Simulation summary

crystal & method & carbon-hydrogen distance in the activated complex (bond being broken) [Å] & transition-state imaginary-mode wavenumber with immobile slab atoms, sign dropped [cm^-1] & net QTAIM charge on the adsorbate in the transition state [e] & zero-point energy contribution to the forward activation barrier [eV] \\
\hline
*CHC → *C2 + *H on the Co/Si-terminated CoSi(100) facet & rev-vdW-DF2 & 1.66 & 818 & -1.38 & -0.14 \\